Calculated properties

gas-phase reaction e + Ru(CO)3(OH2) → H2O⁺ + Ru(CO)3 + 2e | PBE0-D3(BJ)//ωB97X-D3(BJ) (remark: not checked against measurements) | thermodynamic threshold energy at 0 K 13.34 eV
electron-impact cracking of SnF4(OH2) gas to SnF3(OH2)⁺ + F + 2e⁻ | ωB97M-V//ωB97X-D3(BJ) (remark: not checked against measurements) | thermodynamic threshold energy at 0 K 12.97 eV
gas-phase dissociative ionization e⁻ + 2-C4F8 → CF3CFCFCF2 + F⁺ + 2 e⁻, parent molecule: (E)-octafluoro-2-butene | B2GP-PLYP-D3(BJ)//ωB97X-D3(BJ) (remark: this method's mean absolute error is over its lab check's limit) | thermodynamic threshold energy at 0 K 22.18 eV
gas-phase dissociative ionization e⁻ + HNsBu2 → CH3CH2CH(CH3)NHC(CH3)CH2CH3⁺ + H + 2 e⁻, parent molecule: di-sec-butylamine | B2GP-PLYP-D3(BJ)//ωB97X-D3(BJ) (remark: this method's mean absolute error is over its lab check's limit) | thermodynamic threshold energy at 0 K 8.32 eV
gas-phase ion-pair formation e⁻ + Rh(acac)(C4H6) → Rh(C4H6)⁺ + acac⁻ + e⁻, acac: acetylacetonato, ligand: butadiene | PBE0-D3(BJ)//ωB97X-D3(BJ) (remark: not checked against measurements) | thermodynamic threshold energy at 0 K 7.80 eV
dissociative attachment of a free electron to SbF2Br (gas phase, products SbFBr⁻ and F) | r2SCAN-D4//ωB97X-D3(BJ) (remark: not checked against measurements; a ground state's spin is unsure) | thermodynamic threshold energy at 0 K 3.19 eV
gas-phase dissociative ionization e⁻ + Si(SiMe3)F3 → Si(SiMe3)F2⁺ + F + 2 e⁻ | r2SCAN-D4//ωB97X-D3(BJ) (remark: not checked against measurements) | thermodynamic threshold energy at 0 K 13.56 eV
gas-phase ion-pair formation e⁻ + Ta(NtBu)(OH)3 → Ta(OH)3⁺ + NtBu⁻ + e⁻ | r2SCAN-D4//ωB97X-D3(BJ) (remark: not checked against measurements) | thermodynamic threshold energy at 0 K 11.74 eV
the gas-phase dissociative electron attachment e⁻ + FeOF2 → FeF2 + O⁻ | ωB97M-V//ωB97X-D3(BJ) (remark: not checked against measurements; unsure, as CCSD(T) disagrees; the double hybrid and the other functionals disagree) | thermodynamic threshold energy at 0 K 0.38 eV
gas-phase dissociative ionization e⁻ + Co(CO)(NO)(NCMe) → Co(NO)(NCMe)⁺ (rearranged) + CO + 2 e⁻, NCMe: acetonitrile | PBE0-D3(BJ)//ωB97X-D3(BJ) (remark: not checked against measurements; a ground state's spin is unsure) | thermodynamic threshold energy at 0 K 7.34 eV
gas-phase dissociative ionization e⁻ + Mo(CO)3(CNMe) → Mo(CO)3 + CNMe⁺ + 2 e⁻, CNMe: methyl isocyanide | PBE0-D3(BJ)//ωB97X-D3(BJ) (remark: not checked against measurements) | thermodynamic threshold energy at 0 K 13.04 eV
electron-impact cracking of SnOCl gas to SnCl⁺ + O + 2e⁻ | ωB97M-V//ωB97X-D3(BJ) (remark: not checked against measurements) | thermodynamic threshold energy at 0 K 10.53 eV
reaction SF4(g) + e⁻ → SF3⁺(g) + F⁻(g) + e⁻ | B2GP-PLYP-D3(BJ)//ωB97X-D3(BJ) (remark: not checked against measurements) | thermodynamic threshold energy at 0 K 8.91 eV
e + CHF=CF → H + C2F2+ + 2e (dissociative ionization, gas phase), parent molecule: 1,2-difluorovinyl radical | ωB97M-V//ωB97X-D3(BJ) (remark: not checked against measurements) | thermodynamic threshold energy at 0 K 13.54 eV
the gas-phase dissociative ionization e⁻ + InMe(OSiH3) → InMe⁺ + SiH3O + 2 e⁻ | B2GP-PLYP-D3(BJ)//ωB97X-D3(BJ) (remark: not checked against measurements) | thermodynamic threshold energy at 0 K 10.14 eV
the gas-phase dissociative electron attachment e⁻ + MoOCl3 → MoOCl2⁻ + Cl | B2GP-PLYP-D3(BJ)//ωB97X-D3(BJ) (remark: not checked against measurements) | thermodynamic threshold energy at 0 K 1.37 eV
gas-phase reaction e + CFCl2 → CCl2 + F⁺ + 2e | ωB97M-V//ωB97X-D3(BJ) (remark: not checked against measurements) | thermodynamic threshold energy at 0 K 21.58 eV
the gas-phase dissociative electron attachment e⁻ + AlMe2Et → AlMe2 + C2H5⁻ | PBE0-D3(BJ)//ωB97X-D3(BJ) (remark: not checked against measurements) | thermodynamic threshold energy at 0 K 3.49 eV
the gas-phase dissociative ionization e⁻ + HCOF → CHF + O⁺ + 2 e⁻ | PBE0-D3(BJ)//ωB97X-D3(BJ) (remark: not checked against measurements) | thermodynamic threshold energy at 0 K 21.94 eV
gas-phase ion-pair formation e⁻ + EtSH → CH2SH⁺ + CH3⁻ + e⁻, parent molecule: ethanethiol | PBE0-D3(BJ)//ωB97X-D3(BJ) (remark: not checked against measurements) | thermodynamic threshold energy at 0 K 11.20 eV
the gas-phase dissociative electron attachment e⁻ + SnMe3(SiH3) → SnMe3 + SiH3⁻ | r2SCAN-D4//ωB97X-D3(BJ) (remark: not checked against measurements) | thermodynamic threshold energy at 0 K 1.39 eV
the gas-phase ion-pair formation e⁻ + AlCl(OH) → AlCl⁺ + OH⁻ + e⁻ | r2SCAN-D4//ωB97X-D3(BJ) (remark: not checked against measurements) | thermodynamic threshold energy at 0 K 10.98 eV
the gas-phase dissociative ionization e⁻ + GeMe3(CF3) → GeMe3⁺ + CF3 + 2 e⁻ | ωB97M-V//ωB97X-D3(BJ) (remark: not checked against measurements) | thermodynamic threshold energy at 0 K 9.84 eV
gas-phase dissociative electron attachment e⁻ + SiF3(Me-amd) → SiF2(Me-amd) + F⁻, Me-amd: N,N'-dimethylacetamidinato | ωB97M-V//ωB97X-D3(BJ) (remark: not checked against measurements) | thermodynamic threshold energy at 0 K 3.63 eV